r2SCAN+rVV10 predicts that an individual Au atom on the (0001) surface of Re has a distance to the nearest Re atom (at its lowest site) of 2.70 Å, a height above the clean surface's outermost atom (at its lowest site) of 2.18 Å, a Bader charge (at its lowest site) of -0.35 e, a magnitude of its Hirshfeld spin moment (at its lowest site) of 0.00 μB and an energy in the hcp hollow less that in the fcc hollow of -0.177 eV.